First-principles data

| Crystal | Space group | System | Functional | Remark | Result |
|---|---|---|---|---|---|
| wurtzite AlN | P63mc | Cd on Al's site, net spin 2 μB at charge +1 and 1 μB at charge 0 | DD-r2SCAN | - | (1+/0) donor level above the valence band 0.82 eV; (1+/0) donor level below the conduction band 5.82 eV |
| *MoI₄ + *SiI₃ → *MoI₃ + *SiI₄ on Si-terminated tetragonal-phase MoSi₂(112) | - | - | harmonic transition-state theory on RPBE//rev-vdW-DF2 | close to its periodic image, so may depend on the cell's size; only an estimate, as no saddle converged | lg(kf/s⁻¹) at 200 °C, site-normalised, unit coverages 2.8; lg(kf/s⁻¹) at 300 °C, site-normalised, unit coverages 4.6; lg(kf/s⁻¹) at 400 °C, site-normalised, unit coverages 5.8 |
| pristine Cu(111) | - | surface Cu atom (bonded to 9 Cu, and to O of the adsorbate; 0.1 Å above the adsorbate-free surface's top heavy atom; one of 6 alike) beside intact adsorbed RuO4, adsorbate coverage of 1.14 per nm² | r2SCAN on r2SCAN+rVV10 geometries | - | ground-state partial charge on Cu from Bader analysis 0.21 e; Bader atomic charge q(Cu) in the core-hole final state, hole charge counted 0.70 e |
| amorphous Ga-Zn oxide (Ga:Zn = 5:1) | - | Ga atom (bonded to 4 O and 1 H; to 4 O without the defect; 1.98 Å from the defect) at an O vacancy holding one H (charge +1; as H on metal; the missing O was bonded to 3 Ga; nearest metals Ga at 1.8 Å, Ga at 2.2 Å, Ga at 2.4 Å, Ga at 3.3 Å and Ga at 3.5 Å) | LAK on r2SCAN geometries | such values missed their lab check; a learned potential made the glass | ⁷¹Ga quadrupole coupling C_Q (eQV_zz/h) -25.5 MHz |
| monoclinic hafnium oxide | No. 14 | point defect Tiᵢ | G0W0@r2SCAN + r2SCAN relaxation energies | a lower state may be missing; less sure for a partly filled d or f shell; the host's gap may be too narrow; not converged with the cell's size; not checked against measurements | (2+/1+) double donor level above the valence band 4.23 eV; (1+/0) donor level above the valence band 4.95 eV; (0/1-) acceptor level above the valence band 5.24 eV; (1-/2-) double acceptor level above the valence band 5.66 eV |
| amorphous Al2O3 with 7.2 OH per nm² | - | HCOOH adsorbed, 1.11 nm² cell, gas at 10 Pa | transition-state theory on optB88-vdW//r2SCAN+rVV10 | not checked against measurements; includes a surface proton's move; one patch of a glass that a learned potential made; the slab has a lower form | log₁₀ of the equilibrium fractional surface coverage of the undissociated molecule at 250 °C, reactions excluded -1.7 |
| low-density a-InGaZnO₄ (ρ = 4.75 g/cm³) | - | O atom (bonded to 2 Ga and 1 Zn; 3.62 Å from the defect) at an O vacancy (charge +2; the missing O was bonded to 2 Ga and 1 Zn; nearest metals Ga at 2.5 Å, Ga at 2.9 Å, Zn at 3.0 Å, Ga at 3.6 Å and In at 3.8 Å) | HSE06 on r2SCAN geometries | such values missed their lab check; a learned potential made the glass | ¹⁷O quadrupolar coupling constant C_Q 4.89 MHz |
| amorphous GaF₃ | - | reaction Ga(acac)* + 2 F* → Ga vacancy + GaF2(acac)(g) at a top Ga atom (originally bonded to 5 F), simulation cell with a 1.39 nm² cross-section parallel to the surface | rev-vdW-DF2//r2SCAN+rVV10 | not checked against measurements; one site of one small amorphous model | energy change on desorption of the etch product 2.39 eV |
| acid-assisted hydrolytic rupture of the Si–F bond in Si(SiH₃)₃–F (a cluster mimicking halogen-etched silicon) by the H₃O⁺ ion in aqueous media | - | 1 further explicit water, etchant at 1 mol/L, direct path with no adduct | ωB97M-V/SMD//B3LYP-D4 | this method missed its lab check; with so few waters the separated reactants lie too high, so the etchant seems too reactive | free energy of the pre-reaction complex with respect to the isolated reactants at 25 °C 33.8 kJ/mol; G_rel of the product complex (25 °C, reference: infinitely separated reactants) 77.6 kJ/mol |
| gas-phase Pd(CO)₂⁺ production via e⁻ + Pd(CO)₃ → Pd(CO)₂⁺ + CO + 2e⁻ | - | - | B2GP-PLYP-D3(BJ)//ωB97X-D3(BJ) | not checked against measurements | thermochemical onset at 0 K 9.42 eV |
| the gas-phase reaction ZnMe(OtBu) → ZnMe(OH) + Me2C=CH2 | - | - | PBE0-D3(BJ) | not checked against measurements | heat of reaction at 298 K (ΔH, negative if exothermic) 61.2 kJ/mol; molar reaction entropy Δ_rS_m at 298 K and 1 bar 174 J/(mol K) |
| BHCl(a) → BH(a) + Cl(a) on the Rh(211) facet | - | - | RPBE//rev-vdW-DF2 | - | Ea from the adsorbed reactant 0.20 eV |